r2SCAN gives AmTa4O11 in P6322 a resistivity–mean free path product along the worst axis of 551 ×10⁻¹⁶ Ω m² and a transport spin polarization Pt of 68 %. r²SCAN+rVV10 predicts that Ba3Pd2As4 in C2/m, #12 has an average volume of barium atoms by Bader partitioning of 26.5 Å³, an average volume of palladium atoms by Bader partitioning of 24.3 Å³ and an average volume of arsenic atoms by Bader partitioning of 26.7 Å³. r²SCAN+rVV10 gives Ba2Bi4Sb in I4/mmm, #139 a compression modulus of 40 GPa. r²SCAN+rVV10 gives Cs2NaLuI6 in Fm-3m, #225 a computed direct gap Eg^dir of 3.79 eV and a computed Eg (with SOC) of 3.54 eV.